Computed values

rubidium fluorosilicate (Immm, no. 71)
functional: r2SCAN meta-GGA
computed least direct gap: 5.93 eV

Sr₂La₂O₅ (P2₁/m, no. 11)
functional: r2SCAN meta-GGA
computed least direct gap: 3.66 eV

cuprous ferrite (I4̄m2, no. 119)
functional: HSE06 hybrid DFT
computed least direct gap: 2.46 eV
density: 4.40 g/cm³
measured: CuFeO2 (delafossite, R-3m): density = 5.41 g/cm³ (natural mineral)

ZnAl₂SiN₄ (Cmc2₁, no. 36), no spin
functional: r2SCAN meta-GGA
computed least direct gap: 3.95 eV

ErNi₂ScO₅ (P1̄, no. 2)
functional: HSE06 hybrid DFT
remark: 4f levels left out
computed least direct gap: 4.81 eV

CuCoVO₄ (Cmcm, no. 63)
functional: r²SCAN+U+rVV10
computed least direct gap: 2.02 eV

Ca3MoO5 (P21/c)
functional: r2SCAN meta-GGA
computed least direct gap: 0.56 eV

Be₁₉B₂C₉ (R3m, no. 160)
functional: r²SCANh
computed least direct gap: 3.12 eV
density: 2.49 g/cm³
energy above competing phases: 20 meV/atom